First-principles data

MgInAlS4 [I-4] by r2SCAN+rVV10 => net magnetic moment μ 0.0 μB/atom
Rh2Te3 [R-3c] by r2SCAN => net magnetic moment μ 0.0 μB/atom
orthorhombic NiSeO3 [Pnma] by r2SCAN+U+rVV10 => net magnetic moment μ 0.0 μB/atom
Ti3NbIn2N2 [P3m1] by PBEsol => net magnetic moment μ 0.0 μB/atom